DFT results

r2SCAN+rVV10 with PBEsol's Born charges and ε∞ predicts that rutile TiO2 ((110) film clamped to the lattice of IrO2, space group Cmm2, the ideal rutile cell's axes a ≤ b, single domain at 0 K and fixed strain) (remark: this method missed its lab check; the cell is polar, so this may be a frozen ferroelectric's response; undoped rutile TiO2 comes out much too soft) has a smallest principal static dielectric constant εs,min of 49.5, a median eigenvalue of the static permittivity tensor εs of 77.3 and a largest principal static dielectric constant of 94.8.

DFT-PBEsol predicts that Ba-doped SrTiO3 perovskite (3 Ba replacing Sr per 4 f.u.) (lowest arrangement found, (111) film clamped to the lattice of SrRuO3, space group Pm, pseudocubic axes a ≤ b ≤ c, single domain at 0 K and fixed strain) (remark: the same calculation in r2SCAN+rVV10 missed its lab check; functionals disagree over twofold along one direction; for one orientation of the dopants; the cell is polar, so this may be a frozen ferroelectric's response; omits the quantum motion that keeps real SrTiO3 non-polar) has a smallest principal static dielectric constant εs,min of 71.6, a median eigenvalue of the static permittivity tensor εs of 107 and a largest principal static dielectric constant of 110.

DFT-PBEsol gives a (110) SrO/BaO superlattice in the rock-salt structure (2 and 1 cation planes in turn, stress-free, space group Immm, pseudocubic axes a ≤ b, single domain at 0 K and fixed strain) (remark: not checked against measurements) a smallest principal static dielectric constant εs,min of 29.7, a median eigenvalue of the static permittivity tensor εs of 35.6 and a largest principal static dielectric constant of 44.6.

r2SCAN+rVV10 with PBEsol's Born charges and ε∞ predicts that rutile TiO2 with 1 Ti replaced by Y and 1 interstitial hydrogen in a supercell of 16 formula units (configuration: lowest energy found, geometry: stress-free, space group: P1, axes: ideal rutile with a ≤ b, single domain, 0 K, fixed strain) (remark: this method missed its lab check; the rutile cell can't hold a distortion that may lower it; the cell is polar, so this may be a frozen ferroelectric's response; undoped rutile TiO2 comes out much too soft) has a smallest principal static dielectric constant εs,min of 171, a median eigenvalue of the static permittivity tensor εs of 231 and a largest principal static dielectric constant of 287.

DFT-PBEsol gives perovskite CaTiO3 with 4 Zr for Ti in 8 formula units (one quasi-random cell, stress-free, space group P1, pseudocubic axes a ≤ b ≤ c, single domain at 0 K and fixed strain) (remark: the same calculation in r2SCAN+rVV10 missed its lab check; the cell is polar, so this may be a frozen ferroelectric's response; r2SCAN+rVV10 overestimates undoped CaTiO3's permittivity) a smallest principal static dielectric constant εs,min of 42.8, a median eigenvalue of the static permittivity tensor εs of 47.3 and a largest principal static dielectric constant of 91.6.

r2SCAN+rVV10 with PBEsol's Born charges and ε∞ gives rutile TiO2 with 2 Sc for Ti and 1 O vacancy in 8 formula units (lowest arrangement found, (110) film clamped to the lattice of RuO2, space group Imm2, the ideal rutile cell's axes a ≤ b, single domain at 0 K and fixed strain) (remark: this method missed its lab check; for one orientation of the dopants; undoped rutile TiO2 comes out much too soft) a smallest principal static dielectric constant εs,min of 17.9, a median eigenvalue of the static permittivity tensor εs of 35.1 and a largest principal static dielectric constant of 43.1.

r2SCAN+rVV10 with PBEsol's Born charges and ε∞ gives a (001) superlattice of rutile TiO2 and HfO2 (3 and 3 cation planes in turn, stress-free, space group Pm, the ideal rutile cell's axes a ≤ b, single domain at 0 K and fixed strain) (remark: this method missed its lab check; functionals give different space groups; the cell is polar, so this may be a frozen ferroelectric's response; undoped rutile TiO2 comes out much too soft) a smallest principal static dielectric constant εs,min of 59.1, a median eigenvalue of the static permittivity tensor εs of 63.0 and a largest principal static dielectric constant of 170.

DFT-PBEsol predicts that rutile TiO2 with 2 Al for Ti and 2 F for O in 8 formula units (lowest arrangement found, stress-free, space group Cm, the ideal rutile cell's axes a ≤ b, single domain at 0 K and fixed strain) (remark: the same calculation in r2SCAN+rVV10 missed its lab check; undoped rutile TiO2 comes out much too soft) has a smallest principal static dielectric constant εs,min of 37.7, a median eigenvalue of the static permittivity tensor εs of 51.8 and a largest principal static dielectric constant of 78.8.

r2SCAN+rVV10 with PBEsol's Born charges and ε∞ gives rutile-type TiO2 with 1 Ge substituted for Ti per 8 formula units ((001) film biaxially strained by 0%, C2/m structure, indexed on the parent rutile cell with a ≤ b, single domain, clamped at constant strain, 0 K) (remark: this method missed its lab check; undoped rutile TiO2 comes out much too soft) a smallest principal static dielectric constant εs,min of 116, a median eigenvalue of the static permittivity tensor εs of 137 and a largest principal static dielectric constant of 154.

DFT (LDA) predicts that rutile TiO2 with 1 Y for Ti and 1 P for Ti in 8 formula units (lowest arrangement found, stress-free, space group P1, the ideal rutile cell's axes a ≤ b, single domain at 0 K and fixed strain) (remark: the same calculation in r2SCAN+rVV10 missed its lab check; the cell is polar, so this may be a frozen ferroelectric's response; undoped rutile TiO2 comes out much too soft) has a smallest principal static dielectric constant εs,min of 36.1, a median eigenvalue of the static permittivity tensor εs of 42.2 and a largest principal static dielectric constant of 52.9.

DFT-PBEsol gives a superlattice of alternating (111) layers of perovskite SrTiO3 and SrHfO3 (period of 1 + 1 cation planes, relaxed to zero stress, P21/c, pseudocubic frame with a ≤ b ≤ c, mechanically clamped single-domain response at 0 K) (remark: the same calculation in r2SCAN+rVV10 missed its lab check; omits the quantum motion that keeps real SrTiO3 non-polar) a smallest principal static dielectric constant εs,min of 53.0, a median eigenvalue of the static permittivity tensor εs of 60.9 and a largest principal static dielectric constant of 68.6.

DFT (LDA) gives CaTiO3 (perovskite, 8 f.u.) with 1 Y-for-Ti and 1 Nb-for-Ti substitutions (0 K clamped monodomain response, lowest-energy atomic arrangement found, zero-stress geometry in P1, axes apc ≤ bpc ≤ cpc) (remark: the same calculation in r2SCAN+rVV10 missed its lab check; the cell is polar, so this may be a frozen ferroelectric's response; r2SCAN+rVV10 overestimates undoped CaTiO3's permittivity) a smallest principal static dielectric constant εs,min of 60.5, a median eigenvalue of the static permittivity tensor εs of 119 and a largest principal static dielectric constant of 247.

DFT (LDA) predicts that a (001) superlattice of perovskite SrTiO3 and BaZrO3 (1 and 1 cation planes in turn, stress-free, space group Pc, pseudocubic axes a ≤ b, single domain at 0 K and fixed strain) (remark: the same calculation in r2SCAN+rVV10 missed its lab check; the cell is polar, so this may be a frozen ferroelectric's response; omits the quantum motion that keeps real SrTiO3 non-polar) has a smallest principal static dielectric constant εs,min of 34.5, a median eigenvalue of the static permittivity tensor εs of 48.5 and a largest principal static dielectric constant of 48.9.

DFT-PBEsol gives perovskite SrHfO3 with 2 Nb substituting for Hf and 1 Sr vacancy per 8 formula units (0 K clamped monodomain response, lowest-energy atomic arrangement found, zero-stress geometry in P1, axes apc ≤ bpc ≤ cpc) (remark: the same calculation in r2SCAN+rVV10 missed its lab check; the cell is polar, so this may be a frozen ferroelectric's response) a smallest principal static dielectric constant εs,min of 38.8, a median eigenvalue of the static permittivity tensor εs of 45.8 and a largest principal static dielectric constant of 51.9.

DFT-PBEsol gives Al-substituted rutile TiO2 (16-f.u. supercell, 2 Al_Ti, 1 oxygen vacancy) (lowest arrangement found, (101) film strained 50% of the way to the lattice of MoO2, space group P1, the ideal rutile cell's axes, single domain at 0 K and fixed strain) (remark: the same calculation in r2SCAN+rVV10 missed its lab check; the rutile cell can't hold a distortion that may lower it; for one orientation of the dopants; the cell is polar, so this may be a frozen ferroelectric's response; undoped rutile TiO2 comes out much too soft) a smallest principal static dielectric constant εs,min of 66.8, a median eigenvalue of the static permittivity tensor εs of 92.4 and a largest principal static dielectric constant of 191.

DFT-PBEsol predicts that Ca-doped SrTiO3 perovskite (3 Ca replacing Sr per 8 f.u.) (one quasi-random cell, stress-free, space group Pm, pseudocubic axes a ≤ b ≤ c, single domain at 0 K and fixed strain) (remark: the same calculation in r2SCAN+rVV10 missed its lab check; the perovskite cell's tilts and polarity may come from its cation order; a very soft mode makes the permittivity uncertain along one axis; the cell is polar, so this may be a frozen ferroelectric's response; omits the quantum motion that keeps real SrTiO3 non-polar) has a smallest principal static dielectric constant εs,min of 85.9, a median eigenvalue of the static permittivity tensor εs of 192 and a largest principal static dielectric constant of 700.